DFT results

Formula, Case, Functional, Remark, Result
low-density a-InGaZnO4 model with ρ = 4.75 g·cm⁻³, "O atom (bonded to 1 In, 1 Ga and 1 Zn; 3.36 Å from the defect) at interstitial H (charge +1; as a hydroxyl; nearest metals Zn at 2.4 Å, In at 2.5 Å, Zn at 2.8 Å, Zn at 2.9 Å and Ga at 3.2 Å)", LAK on r2SCAN geometries, such values missed their lab check; a learned potential made the glass; includes a lasting rearrangement of the glass, ¹⁷O quadrupolar coupling constant C_Q 4.49 MHz
amorphous 1:3:2 indium-gallium-zinc oxide, "O atom (bonded to 2 Ga and 1 Zn at 1.84 to 2.00 Å), undefected host, quenched structure no. 7", r2SCAN meta-GGA, such values missed their lab check; a learned potential made the glass, ¹⁷O quadrupolar coupling constant C_Q 4.09 MHz; EFG tensor asymmetry 0.78